Simulation summary

We ran r²SCAN+rVV10 on AsMgSbSr$_{2}$ (space group Cmc2$_{1}$) (temperature: 300 K) and found that its frequency below which heat is carried (50%) is 42 cm-1 and its frequency below which heat is carried (90%) is 101 cm-1.